HSE predicts that CuNbO₃ [R3̄c] (-2% (0001) biaxial strain) has a computed band gap of 1.35 eV. Experiment gives unstrained CuNbO3 (monoclinic, C2/m) a band gap of 2.0 eV.